Computed values

Calculations on Nb2W6Mo3 (space group C2/m, no. 12) with r²SCAN+SOC yield a near-Fermi-level density of states (DOS, window half-width ≈ 0.4 eV) of 0.449 states/eV per atom.
Calculations on Rb2In2Se3S (space group Pm) with vdW-DF-cx (remark: doubtful: it includes the strain energy of another functional's geometry) yield a mixing energy relative to RbInS2 and RbInSe2 in the R-3m structure of 6.480 meV/atom.
With PBEsol, we obtain for Nb5VW4(1 1 0) surface (space group P4/mmm, no. 123) (9.0 Å thick film) a near-Fermi-level density of states (DOS, window half-width ≈ 0.2 eV) of 0.959 states/eV per atom.
With PBEsol, we obtain for Ag(In) (site 2 of 3) in Ba2Zn3In4Ga (space group C222, no. 21) (substituted fraction x = 1/12) a near-Fermi-level density of states (DOS, window half-width ≈ 0.4 eV) of 0.426 states/eV per atom.
Calculations on the (010) surface of Ga2Al3As5 (space group Cm) (8.0 Å film) with r²SCAN yield an electron affinity (EA) of 4.05 eV.
Calculations on P(Te) (site 2 of 3) in Cd5ZnSe3Te3 (space group P3m1, no. 156) (substituted fraction x = 1/9) with HSE06 yield a computed widest gap in the density of states around EF of 1.141 eV and a computed energy gap between occupied and unoccupied states of 0.000 eV.
With r²SCAN, we obtain for Al4N2PAs(11-20) surface (space group P3m1, no. 156) (8.8 Å thick film) an electron affinity (EA) of 3.56 eV.
Calculations on NbPd6Au2 (space group Immm, no. 71) with PBEsol yield a cell volume per atom of 15.3 Å^3/atom.
With r²SCAN+D3(BJ)-ATM, we obtain for O(i) (q = 0) in BaTi2Nb2O6 (space group P4/mmm, no. 123) (vs. pure elements, 33 atoms/cell) a defect formation enthalpy ΔHf of -3.86 eV.
With r²SCAN+D3(BJ), we obtain for N(O) in YAgPd6O8 (space group Pm-3, no. 200) (substituted fraction x = 1/16) (remark: doubtful: the moment doesn't fit the electron count, so bands are partly filled on this k-mesh) a total spin moment per cell of 1.182 Bohr magnetons and a maximum local spin moment of 0.439 Bohr magnetons.
Calculations on ordered BaSe0.8Te0.2 (space group Immm, no. 71) with HSE06 yield a cell volume per atom of 37.9 Å^3/atom.
With HSE06, we obtain for In(Bi) in YbAgBi (space group P63mc, no. 186) (substituted fraction x = 1/12) a near-Fermi-level density of states (DOS, window half-width ≈ 0.4 eV) of 0.174 states/eV per atom.
Calculations on Ge3Te4(0 1 0) surface (space group C2/m, no. 12) (9.9 Å thick film) with HSE06 yield a near-Fermi-level density of states (DOS, window half-width ≈ 0.2 eV) of 0.212 states/eV per atom.
With r²SCAN+SOC, we obtain for La5InSe4(1 0 0) surface (space group I4/m, no. 87) (9.7 Å thick film) a near-Fermi-level density of states (DOS, window half-width ≈ 0.2 eV) of 0.547 states/eV per atom.
With HSE06, we obtain for a slab cut parallel to the (11-20) plane of LiCeCu2P2 (thickness ≈ 8 Å, Lu substituted for the outermost Ce) a net magnetic moment μ of 0.08 Bohr magnetons per atom.
With r²SCAN, we obtain for the (100) surface of Zr2PdZn2 (space group P4/mbm) (10.0 Å film) a near-Fermi-level density of states (DOS, window half-width ≈ 0.2 eV) of 0.754 states/eV per atom.